When an O atom (neighbours Ga at 1.85 Å (which has 4 O), In at 2.05 Å (5 O), Zn at 2.09 Å (5 O); 2.68 Å from the defect) at an O vacancy (charge +2; the missing O was bonded to 1 In, 1 Ga and 1 Zn; nearest metals Ga at 2.3 Å, In at 2.5 Å, Zn at 2.7 Å, Ga at 2.7 Å and Ga at 3.2 Å) in InGaZnO<sub>4</sub> (amorphous) is calculated with LAK ΔSCF on r2SCAN geometries (remark: not checked against measurements; a learned potential made the glass; without the cell's charged background, about 0.2 eV higher per unit of positive charge), the O 1s chemical shift in binding energy, referenced to the average of all O sites in the defect-free film is 0.20 eV.
We ran r2SCAN ΔSCF on Hf<sub>Ga</sub> in β-Ga<sub>2</sub>O<sub>3</sub> (space group No. 12) (charge +1, on the Ga site with 6 O at 1.94 to 2.07 Å, atom: O with 2 Ga at 1.86 to 1.99 Å and 1 Hf at 2.01 Å, 2.0 Å from the defect) (remark: such values missed their lab check) and found that its O 1s core-level shift relative to the same site in the perfect crystal is 0.66 eV, its O 1s binding energy minus its site-averaged value in the defect-free lattice is 0.44 eV, its initial-state contribution to the O 1s core-level shift relative to the same site in the perfect crystal is 0.66 eV and its final-state relaxation contribution to the O 1s BE shift from the perfect-lattice value at the same site is 0.00 eV.
When an O atom (in CH2O2; bonded to H and C; donating an H bond to O) of reacted HCOOH (turned into C2H5O2 (with CH3 from the slab, on Si)) on (101) face of alpha-cristobalite SiO<sub>2</sub> with 2.4 O-bound trimethylsilyl groups and 2.4 OH groups per square nanometre (adsorbed at an areal density of 0.61/nm²) is calculated with HSE06 ΔSCF on r2SCAN+rVV10 geometries (remark: not checked against measurements; one of several forms of this termination; other products may be lower), the ΔE<sub>B</sub>(O 1s) referenced to gas-phase HCOOH (O bonded to H and C) is -3.10 eV.
When an O atom (bonded to C, and to Al and Ru of the surface) of intact adsorbed HCHO on clean RuAl(110) slab (adsorbed at an areal density of 1.00/nm²) is calculated with RPBE ΔSCF on r2SCAN+rVV10 geometries (remark: not checked against measurements), the O 1s XPS chemical shift referenced to O bonded to C in the free HCHO molecule after addition of the adsorbate-free surface's work function is -3.73 eV.
We ran r2SCAN ΔSCF on the O<sub>S</sub>–Vac<sub>S</sub> complex in 2H-MoS<sub>2</sub> (2H polytype, at the measured lattice, charge 0, atom: O with 3 Mo at 2.04 Å, part of the defect) (remark: such values missed their lab check) and found that its O 1s binding energy minus that of oxygen substituting for sulfur in charge state 0 is 0.04 eV, its initial-state O 1s binding-energy shift with respect to the O_S defect with charge 0 is 0.01 eV and its final-state screening term in ΔE<sub>B</sub>(O 1s) relative to O_S(q = 0) is 0.03 eV.
We ran LAK ΔSCF on r2SCAN geometries on an O atom (neighbours Ga at 1.81 Å (which has 4 O), Ga at 1.87 Å (4 O), Zn at 1.99 Å (4 O); 3.89 Å from the defect) at interstitial H (charge -1; as H on metal; nearest metals Zn at 1.6 Å, Zn at 1.7 Å, Zn at 2.9 Å, Ga at 3.2 Å and In at 3.5 Å) in amorphous In-Ga-Zn oxide (In:Ga:Zn = 1:1:4) (remark: not checked against measurements; a learned potential made the glass; usually not the lowest form at this charge; includes a lasting rearrangement of the glass; without the cell's charged background, about 0.2 eV higher per unit of positive charge) and found that its O 1s chemical shift in binding energy, referenced to the average of all O sites in the defect-free film is 0.86 eV.
When an O atom (neighbours Zn at 1.90 Å (which has 4 O), Zn at 1.97 Å (4 O), Zn at 2.00 Å (4 O), Zn at 2.09 Å (5 O); 3.06 Å from the defect) at an O vacancy holding one H (charge -1; as H on metal; the missing O was bonded to 2 Ga and 2 Zn; nearest metals Ga at 1.3 Å, Zn at 1.8 Å, Zn at 2.0 Å, Zn at 3.1 Å and Ga at 3.6 Å) in amorphous oxide with a metal composition of In:Ga:Zn = 1:3:6 is calculated with LAK ΔSCF on r2SCAN geometries (remark: not checked against measurements; a learned potential made the glass; metals trap two of the electrons, and in HSE06 such forms are almost never as stable as charge +1; includes a lasting rearrangement of the glass; without the cell's charged background, about 0.2 eV higher per unit of positive charge), the O 1s chemical shift in binding energy, referenced to the average of all O sites in the defect-free film is -0.19 eV.
When an O atom (bonded to C and Ti; accepting an H bond from O; one of 3 alike) of intact adsorbed Ti(OMe)4 on amorphous Al2O3 with 7.2 OH per nm² (coverage 0.90 per nm²) is calculated with PBEsol ΔSCF on r2SCAN+rVV10 geometries (remark: not checked against measurements; one small patch, and a learned potential made the glass; the surface is metastable, as it has a lower form), the core-level O 1s binding-energy shift (relative to O bonded to C and Ti in gaseous Ti(OMe)4) is 0.17 eV.
When an O atom (of a hydroxyl; neighbours Zn at 2.05 Å (which has 4 O), In at 2.10 Å (6 O), In at 2.54 Å (6 O); H at 0.971 Å; 0.97 Å from the defect) at interstitial H (charge +1; as a hydroxyl; nearest metals Zn at 2.2 Å, Zn at 2.5 Å, In at 2.6 Å, In at 2.7 Å and Ga at 2.9 Å) in amorphous In-Ga-Zn oxide (In:Ga:Zn = 5:1:6) is calculated with r2SCAN ΔSCF (remark: a learned potential made the glass; without the cell's charged background, about 0.2 eV higher per unit of positive charge), the O 1s chemical shift in binding energy, referenced to the average of all O sites in the defect-free film is 1.83 eV.
When a vacancy of O in monoclinic ZrO2 (space group P21/c) (charge 0, on the O site with 4 Zr at 2.15 to 2.27 Å, atom: O with 4 Zr at 2.12 to 2.34 Å, 2.5 Å from the defect) is calculated with HSE06 ΔSCF on r2SCAN geometries (remark: such values missed their lab check), the O 1s core-level shift relative to the same site in the perfect crystal is 0.08 eV and the O 1s binding energy minus its site-averaged value in the defect-free lattice is 0.33 eV.
When an O atom (bonded to 2 Si at 1.63 to 1.65 Å with an angle of 135°; 2.7 Å from the defect's centre; 1.2 Å into the amorphous SiO2 from the interface) at a Si dangling bond (backed by three Si, a centre of the Pb family) with N in place of the Si (charge 0; 1.1 Å into the Si from the interface) in a stack of Si(001) with an overlayer of SiO<sub>2</sub> (model 3) is calculated with HSE06 ΔSCF (remark: atoms' shifts narrowly missed their lab check; one small model of the interface), the oxygen 1s binding energy minus its average over the interior of the amorphous SiO<sub>2</sub> lacking the defect is -0.61 eV.
When an O atom (bonded to 2 Si at 1.59 to 1.63 Å with an angle of 158°; 2.9 Å from the defect's centre; 1.8 Å into the amorphous SiO2 from the interface) at an O vacancy with added Cl (charge +1; 0.6 Å into the amorphous InGaZnO4 from the interface) in a stack of a-SiO<sub>2</sub>/a-InGaZnO<sub>4</sub> stack is calculated with PBEsol ΔSCF on HSE06 geometries (remark: atoms' shifts narrowly missed their lab check; one small model of the interface; includes a wider rearrangement of the stack), the change in the same atom's O 1s binding energy on introducing the defect is 0.49 eV, the initial-state O 1s binding energy shift relative to the same atom in the defect-free structure is 0.51 eV and the O 1s ΔBE, final-state part (with defect minus without, same atom) is -0.02 eV.
When an O atom (bonded to 2 Si at 1.61 Å with an angle of 131°; 5.0 Å into the amorphous SiO2 from the interface) in a stack of SiO2 on relaxed Si0.25Ge0.75(001) is calculated with PBEsol ΔSCF on HSE06 geometries (remark: atoms' shifts narrowly missed their lab check; one small model of the interface; the alloy is an ordered stand-in), the core-level shift (CLS) of O 1s from its mean binding energy at interior sites of the amorphous SiO<sub>2</sub> is -0.04 eV, the initial-state O 1s core-level shift with respect to the average line position inside the a-SiO<sub>2</sub> is -0.09 eV and the final-state screening component of the O 1s XPS shift from the mean line in the bulk-like region of the amorphous SiO<sub>2</sub> is 0.05 eV.
We ran PBEsol ΔSCF on r2SCAN geometries on an O atom (bonded to 2 Hf at 1.99 Å with an angle of 109°; 2.0 Å from the defect's centre; 1.8 Å into the monoclinic HfO2(010) from the electrode's outer plane) at a W vacancy (in the electrode's outer plane) in a stack of monoclinic HfO<sub>2</sub>(010) film with W(110) top and bottom electrodes and 5.6 × 10¹⁴ cm⁻² of extra oxygen (remark: atoms' shifts narrowly missed their lab check; one small model of the interface) and found that its change in the same atom's O 1s binding energy on introducing the defect is -0.67 eV, its initial-state O 1s binding energy shift relative to the same atom in the defect-free structure is -0.80 eV and its O 1s ΔBE, final-state part (with defect minus without, same atom) is 0.13 eV.
When an O atom (bonded to 3 Hf at 2.04 to 2.16 Å; 3.1 Å from the defect's centre; 4.4 Å into the monoclinic HfO2(010) from the electrode's outer plane) at N on O's site (2.1 Å into the monoclinic HfO2(010) from the electrode's outer plane) in a stack of TiN(001)/m-HfO<sub>2</sub>(010)/TiN(001) stack is calculated with PBEsol ΔSCF on r2SCAN geometries (remark: atoms' shifts narrowly missed their lab check; one small model of the interface; the stack has a lower, rebuilt form; includes a wider rearrangement of the stack; atoms move off their sites; the shift's zero is unsure by a few tenths of an eV), the oxygen 1s core-electron binding energy relative to its average between 3 and 5.5 Å from the metal in defect-free monoclinic HfO<sub>2</sub>(010) is 0.70 eV, the initial-state O 1s binding-energy shift with respect to the mean peak position 3–5.5 Å from the metal in monoclinic HfO<sub>2</sub>(010) without the defect is 0.69 eV and the O 1s core-level shift due to final-state effects, taking as reference the mean line 3 to 5.5 Å from the metal in the defect-free monoclinic HfO<sub>2</sub>(010) film is 0.01 eV.
When an O atom (of a hydroxyl; neighbours Ga at 2.03 Å (which has 6 O), In at 2.29 Å (6 O), In at 2.32 Å (4 O); H at 0.966 Å; 0.97 Å from the defect) at interstitial H (charge -1; as a hydroxyl; nearest metals In at 2.6 Å, Ga at 2.6 Å, In at 2.8 Å, In at 2.8 Å and In at 3.1 Å) in amorphous In-Ga oxide (In:Ga = 3:1) is calculated with HSE06 ΔSCF on r2SCAN geometries (remark: a learned potential made the glass; it may ionize in a larger cell; metals trap two of the electrons, and in HSE06 such forms are almost never as stable as charge +1; includes a lasting rearrangement of the glass; without the cell's charged background, about 0.2 eV higher per unit of positive charge), the O 1s chemical shift in binding energy, referenced to the average of all O sites in the defect-free film is 1.12 eV.
When an O atom (neighbours Zn at 1.93 Å (which has 4 O), Zn at 1.97 Å (3 O), In at 2.21 Å (5 O), In at 2.49 Å (5 O); 2.77 Å from the defect) at an O vacancy holding one H (charge -1; as H on metal; the missing O was bonded to 2 In and 1 Zn; nearest metals In at 1.6 Å, In at 1.8 Å, Zn at 2.3 Å, In at 3.2 Å and In at 3.3 Å) in a-In-Zn-O (cation ratio In:Zn = 1:1) is calculated with r2SCAN ΔSCF (remark: not checked against measurements; a learned potential made the glass; the structure isn't a minimum in HSE06; it may ionize in a larger cell; metals trap two of the electrons, and in HSE06 such forms are almost never as stable as charge +1; without the cell's charged background, about 0.2 eV higher per unit of positive charge), the O 1s chemical shift in binding energy, referenced to the average of all O sites in the defect-free film is 0.07 eV.
We ran HSE06 ΔSCF on an O atom (bonded to 2 Si at 1.61 to 1.72 Å with an angle of 159°; 1.7 Å from the defect's centre; 0.1 Å into the amorphous SiO2 from the Si/SiO2 interface at the channel's upper face) at a Si dangling bond (backed by two Si and one O) (charge -1; 0.2 Å into the Si from the Si/SiO2 interface at the channel's upper face) in a stack of HfO2/SiO2 on Si(001) (model 2) (remark: atoms' shifts narrowly missed their lab check; one small model of the interface) and found that its O 1s XPS peak shift on the binding-energy scale, measured from the mean position inside the defect-free amorphous SiO<sub>2</sub> covering the top of the channel is -2.29 eV.
When an O atom (of a hydroxyl; neighbours Zn at 1.94 Å (which has 4 O), In at 2.15 Å (5 O); H at 0.971 Å; 0.97 Å from the defect) at an O vacancy holding two H (charge +2; as one H on metal and a hydroxyl; the missing O was bonded to 1 In, 1 Ga and 2 Zn; nearest metals Ga at 1.8 Å, Zn at 2.1 Å, In at 2.5 Å, Zn at 2.9 Å and Zn at 3.5 Å) in amorphous oxide with a metal composition of In:Ga:Zn = 4:2:3 is calculated with LAK ΔSCF on r2SCAN geometries (remark: a learned potential made the glass; without the cell's charged background, about 0.2 eV higher per unit of positive charge), the O 1s chemical shift in binding energy, referenced to the average of all O sites in the defect-free film is 2.24 eV.
We ran PBEsol ΔSCF on r2SCAN+rVV10 geometries on an O atom (bonded to 2 Si of the surface) of reacted N2O (split into N2 (with no bond to the surface) and O (on Si)) on Si(100)-(2×1) with every dimer capped by one OH and one H, the OH groups aligned on one side of the row (adsorbed at an areal density of 0.85/nm²) (remark: not checked against measurements; other products may be lower) and found that its O 1s binding energy shift relative to O bonded to N in gas-phase N<sub>2</sub>O is -6.04 eV.
We ran LAK ΔSCF on r2SCAN geometries on an O atom (neighbours Ga at 1.85 Å (which has 4 O), Ga at 1.86 Å (4 O), In at 2.13 Å (5 O); 3.92 Å from the defect) at an O vacancy (charge 0; the missing O was bonded to 1 In and 3 Ga; nearest metals In at 1.8 Å, Ga at 2.0 Å, Ga at 2.3 Å, Ga at 2.3 Å and Zn at 3.5 Å) in amorphous oxide with a metal composition of In:Ga:Zn = 2:3:1 (remark: not checked against measurements; a learned potential made the glass) and found that its O 1s chemical shift in binding energy, referenced to the average of all O sites in the defect-free film is 0.43 eV.
We ran HSE06 ΔSCF on r2SCAN geometries on Pb on In's site in bixbyite In2O3 (space group Ia-3) (charge +1, on the In site with 6 O at 2.13 to 2.23 Å, atom: O with 1 Pb at 2.14 Å and 3 In at 2.21 to 2.26 Å, 2.1 Å from the defect) (remark: such values missed their lab check) and found that its O 1s BE shift vs. pristine crystal is 0.66 eV.
We ran PBEsol ΔSCF on r2SCAN geometries on an O atom (bonded to 3 Al at 1.76 to 2.03 Å; 2.7 Å from the defect's centre; 5.3 Å into the amorphous Al2O3 from the electrode's outer plane) at interstitial O (3.5 Å into the amorphous Al2O3 from the electrode's outer plane) in a stack of Mo(110)/amorphous Al<sub>2</sub>O<sub>3</sub>/Mo(110) with an excess of 6.2 O atoms nm⁻² (remark: atoms' shifts narrowly missed their lab check; one small model of the interface; the stack has a lower, rebuilt form; includes a wider rearrangement of the stack; the shift's zero is unsure by a few tenths of an eV) and found that its O 1s core-level shift relative to the mean binding energy 3 to 5.5 Å from the metal in defect-free amorphous Al<sub>2</sub>O<sub>3</sub> is -0.28 eV, its initial-state term of ΔE<sub>B</sub>(O 1s) relative to the mean E<sub>B</sub> at 3–5.5 Å from the metal in defect-free amorphous Al<sub>2</sub>O<sub>3</sub> is -0.49 eV and its core-hole screening contribution to the O 1s binding energy shift, referenced to the average over sites 3–5.5 Å from the metal in defect-free a-Al<sub>2</sub>O<sub>3</sub> is 0.21 eV.
We ran r2SCAN ΔSCF on an O atom (neighbours In at 2.13 Å (which has 5 O), In at 2.21 Å (5 O), In at 2.23 Å (6 O), In at 2.27 Å (6 O); 2.52 Å from the defect) at interstitial H (charge -1; as H on metal; nearest metals Zn at 1.5 Å, In at 2.0 Å, In at 3.3 Å, Zn at 3.6 Å and In at 3.7 Å) in amorphous In-Ga-Zn oxide (In:Ga:Zn = 1:1:2) (remark: not checked against measurements; a learned potential made the glass; usually not the lowest form at this charge; includes a lasting rearrangement of the glass; without the cell's charged background, about 0.2 eV higher per unit of positive charge) and found that its O 1s chemical shift in binding energy, referenced to the average of all O sites in the defect-free film is -0.80 eV.
When an O atom (neighbours In at 2.05 Å (which has 4 O), Zn at 2.10 Å (5 O), In at 2.24 Å (6 O), In at 2.29 Å (6 O)) in amorphous oxide with a metal composition of In:Ga:Zn = 2:1:1 (quenched, defect-free, sample ID 3) is calculated with LAK ΔSCF on r2SCAN geometries (remark: not checked against measurements; a learned potential made the glass), the O 1s chemical shift in binding energy, referenced to the average of all O sites in the defect-free film is -0.15 eV.
We ran r2SCAN ΔSCF on HSE06 geometries on an O atom (bonded to 2 Al at 1.71 to 1.76 Å with an angle of 150°; 2.1 Å into the amorphous Al2O3 from the interface) in a stack of Al2O3 on As-terminated In0.5Ga0.5As(001) (remark: atoms' shifts narrowly missed their lab check; one small model of the interface; the alloy is an ordered stand-in) and found that its core-level shift (CLS) of O 1s from its mean binding energy at interior sites of the amorphous Al<sub>2</sub>O<sub>3</sub> is -1.75 eV.
When Te<sub>O</sub> in m-HfO<sub>2</sub> (charge 0, on the O site with 3 Hf at 2.04 to 2.14 Å, atom: O with 4 Hf at 2.03 to 2.27 Å, 4.4 Å from the defect) is calculated with HSE06 ΔSCF on r2SCAN geometries (remark: such values missed their lab check), the O 1s core-level shift relative to the same site in the perfect crystal is 0.41 eV and the O 1s binding energy minus its site-averaged value in the defect-free lattice is 0.67 eV.
We ran r2SCAN ΔSCF on an O atom (neighbours Zn at 1.94 Å (which has 4 O), In at 2.15 Å (4 O), In at 2.21 Å (5 O), In at 2.30 Å (5 O); 2.46 Å from the defect) at an O vacancy holding two H (charge 0; as two H on metals; the missing O was bonded to 3 In; nearest metals In at 1.7 Å, In at 2.3 Å, In at 2.3 Å, In at 3.1 Å and In at 3.6 Å) in amorphous oxide with a metal composition of In:Ga:Zn = 10:1:1 (remark: not checked against measurements; a learned potential made the glass) and found that its O 1s chemical shift in binding energy, referenced to the average of all O sites in the defect-free film is 0.37 eV.
We ran r2SCAN ΔSCF on an O atom (neighbours Ga at 1.81 Å (which has 4 O), Ga at 1.90 Å (3 O), Ga at 2.04 Å (5 O); 2.89 Å from the defect) at an O vacancy (charge 0; the missing O was bonded to 1 In and 2 Ga; nearest metals Ga at 1.3 Å, Ga at 1.6 Å, In at 2.2 Å, In at 3.4 Å and Ga at 3.4 Å) in amorphous In-Ga-Zn oxide (In:Ga:Zn = 1:4:1) (remark: not checked against measurements; a learned potential made the glass) and found that its O 1s chemical shift in binding energy, referenced to the average of all O sites in the defect-free film is -0.04 eV.
When an O atom (of a hydroxyl; neighbours Zn at 1.98 Å (which has 4 O), Zn at 2.02 Å (4 O), Zn at 2.06 Å (4 O); H at 0.970 Å; 0.97 Å from the defect) at interstitial H (charge -1; as a hydroxyl; nearest metals Zn at 2.5 Å, Zn at 2.5 Å, Zn at 2.6 Å, Zn at 2.6 Å and Zn at 3.1 Å) in a-Ga-Zn-O (cation ratio Ga:Zn = 1:5) is calculated with HSE06 ΔSCF on r2SCAN geometries (remark: a learned potential made the glass; metals trap two of the electrons, and in HSE06 such forms are almost never as stable as charge +1; includes a lasting rearrangement of the glass; without the cell's charged background, about 0.2 eV higher per unit of positive charge), the O 1s chemical shift in binding energy, referenced to the average of all O sites in the defect-free film is 1.96 eV.
When an O atom (bonded to 2 Zr at 2.04 to 2.25 Å and 2 Hf at 2.24 to 2.28 Å; 2.3 Å from the defect's centre; 2.4 Å into the orthorhombic Hf0.5Zr0.5O2 from the interface) at an O vacancy (charge 0; 3.0 Å into the orthorhombic Hf0.5Zr0.5O2 from the interface) in a stack of orthorhombic Hf0.5Zr0.5O2(100) on amorphous SiO2 is calculated with HSE06 ΔSCF (remark: atoms' shifts narrowly missed their lab check; one small model of the interface; the alloy is an ordered stand-in), the core-level O 1s binding-energy shift (relative to the mean line inside the orthorhombic Hf0.5Zr0.5O2 without the defect) is 0.22 eV.
When an O atom (neighbours Ga at 1.89 Å (which has 4 O), Ga at 1.94 Å (4 O), In at 2.39 Å (6 O); 3.24 Å from the defect) at an O vacancy (charge 0; the missing O was bonded to 1 In and 2 Ga; nearest metals In at 1.7 Å, Ga at 1.8 Å, Ga at 2.5 Å, Ga at 3.3 Å and In at 3.4 Å) in amorphous In-Ga oxide (In:Ga = 2:1) is calculated with HSE06 ΔSCF on r2SCAN geometries (remark: not checked against measurements; a learned potential made the glass; includes a lasting rearrangement of the glass), the O 1s chemical shift in binding energy, referenced to the average of all O sites in the defect-free film is 0.50 eV.